Computed values

Compound, Functional, Remark, Work of separation W_sep [J/m²]
P63/mmc Ti(0001) on Fm-3m CaF2(111), r²SCAN+rVV10, this method failed a lab check: work of separation, 0.753